Calculated properties

monoclinic NaVMo2O8 in C2/m, No. 12 was studied in r²SCAN+U, where its effective density of valence states at 300 K equals 3.7e+20 per cm³, its distance to the next valence band of its spin equals 0.01 eV and its distance to the valence top of the other spin equals 1.90 eV.